Calculated properties

W3MoSSe7 (space group Pm), neutral V_Se (site 4 of 7), 24-atom cell, from the pure elements; rVV10; ΔE_f: 2.97 eV
PbSi2Ge3 (space group C222_1); PBEsol; arithmetic mean of the Voigt and Reuss shear moduli: 41.97 GPa; Hill-averaged Young's modulus: 103.4 GPa; ω_max(Γ) of the simulation cell: 395.7 cm^-1; polycrystalline Poisson's ratio ν (Hill average): 0.232; speed of sound (longitudinal, polycrystalline): 4.670 km/s; S-wave velocity of the polycrystalline material: 2.757 km/s
Mo9NiSi6 (space group C2), neutral V_Si (next to 8 Mo and 2 Si), 32-atom cell, from the pure elements; HSE06 (remark: doubtful: it includes the strain energy of another functional's geometry); ΔE_f: 2.53 eV
SrPtAl6 (space group P4/mmm), neutral Pt_Al (5-fold site), 32-atom cell; HSE06; density of states N(E) averaged over approximately E_F ± 0.4 eV: 0.272 states/eV per atom
AgGa4Al3 (space group C2/m), (010) surface, 5.8 Å film; r2SCAN+SOC; density of states N(E) averaged over approximately E_F ± 0.2 eV: 0.357 states/eV per atom
Au2Ag6Sb, (010)-oriented slab, about 13 Å thick (on the ordered crystal's own axes), with Hg for the outermost Ag; PBEsol; E_vac − E_F: 4.47 eV
Zr2PdGe2 (space group P4/mbm), (100)-oriented surface, 6.6 Å film; r²SCAN; average nearest-neighbor distance ⟨d_NN⟩: 2.619 Å; distance between the top and bottom atomic planes of the slab: 5.528 Å; shortest interatomic distance: 2.497 Å
Pd5CuGa6 (space group C2/m), neutral V_Ga (8-fold site), 36-atom cell; PBEsol (remark: doubtful: the average over energy may be far from the value at the Fermi level itself, and can even change the other way); density of states N(E) averaged over approximately E_F ± 0.4 eV: 0.312 states/eV per atom